Calculated properties

Within RPBE, Mo self-diffusion along the Σ17 (530)[001] symmetric tilt grain boundary in bcc Mo (remark: the same calculation in r2SCAN missed its lab check; may depend on the cell's width) is found to have an activation energy in the easiest direction minus the bulk's of -1.82 eV.
Within PBEsol, Mo self-diffusion along the coincidence interface of Mo(110) with N-terminated WC-type TaN(0001) (coincidence-site match of 15:14 surface cells, θ = 0.4°, TaN strain 1.4%, -0.7%) (remark: the same calculation in r2SCAN missed its lab check; an idealized interface; may depend on the cell's width) is found to have an activation energy in the easiest direction minus the bulk's of -0.58 eV.
Cu self-diffusion along the Σ9 (111)/(-1-15)[1-10] asymmetric tilt grain boundary in fcc Cu was studied in r2SCAN (remark: this method missed its lab check; may depend on the cell's width), where its activation energy in the easiest direction minus the bulk's equals -0.93 eV.
Cu self-diffusion along the coincidence interface of Cu(111) with Ti(0001) (near-coincidence match 4:3, rotated through 30°, Ti layer strained in plane by -0.6% and -0.6%) was studied in PBEsol (remark: the same calculation in r2SCAN missed its lab check; an idealized interface; metastable, as the host can rebuild around the defect; may depend on the cell's width), where its activation energy in the easiest direction minus the bulk's equals -0.60 eV.
Within RPBE, Ga diffusion along the Σ7 (321)[-111] symmetric tilt grain boundary in fcc Al (remark: the same calculation in r2SCAN missed its lab check; may depend on the cell's width) is found to have an activation energy in the easiest direction minus the bulk's of -0.40 eV and an activation energy in the easiest direction minus the bulk's, plus the segregation energy of -0.58 eV.
migration of Ag atoms along the symmetric Σ7 [1̄11] tilt grain boundary on the (321) plane in fcc Au was studied in PBEsol (remark: the same calculation in r2SCAN missed its lab check; may depend on the cell's width), where its activation energy in the easiest direction minus the bulk's equals -0.37 eV and its activation energy in the easiest direction minus the bulk's, plus the segregation energy equals -0.37 eV.
Within r2SCAN, grain boundary self-diffusion along the (101̄1)[12̄10] symmetric tilt boundary in hcp Ru (remark: this method missed its lab check; may depend on the cell's width) is found to have an activation energy in the easiest direction minus the bulk's of -1.80 eV.
host-atom diffusion along the Σ9 (221)[11̄0] symmetric tilt CSL boundary in Ag (fcc) was studied in RPBE (remark: the same calculation in r2SCAN missed its lab check; may depend on the cell's width), where its activation energy in the easiest direction minus the bulk's equals -0.60 eV.
Within PBEsol, Mn hopping along the Cu/TiN coincidence interface (Cu(111) ∥ TiN(111), Ti-terminated) (coincidence-site match of 4:3 surface cells, θ = 30°, TiN strain -2.4%, -2.4%) (remark: the same calculation in r2SCAN missed its lab check; an idealized interface; may depend on the cell's width) is found to have an activation energy in the easiest direction minus the bulk's of -0.29 eV and an activation energy in the easiest direction minus the bulk's, plus the segregation energy of -0.37 eV.
Al self-diffusion along the coherent interface of Al(111) with Ti-terminated TiN(111) (coincidence-site match of 1:1 surface cells, θ = 0°, TiN strain -5.6%, -5.6%) was studied in r2SCAN (remark: this method missed its lab check; an idealized interface; may depend on the cell's width), where its activation energy in the easiest direction minus the bulk's equals 0.00 eV.